Calculated properties

According to SOGGA11, ordered Y$_2$Si$_{1.5}$Ge$_{0.5}$O$_7$ [Pm, monoclinic] (remark: doubtful: it includes the strain energy of another functional's geometry) has an Y$_2$Si$_2$O$_7$–Y$_2$Ge$_2$O$_7$ mixing energy (P21/m endmembers as reference) of 3.370 meV per atom.